At the r²SCAN+U level, TiPbF$_{6}$ [Fm$\bar{3}$m] (element: K) shows a size of the change of volume for each K atom added of 1.6 Å³, a mean voltage of filling it with K of 2.38 V and a capacity on filling it with K of 66 mAh/g. According to r²SCAN+U, WK$_{2}$F$_{7}$ [P1] (element: K) has a size of the change of volume for each K atom added of 1.5 Å³, a mean voltage of filling it with K of 3.18 V and a capacity on filling it with K of 62 mAh/g.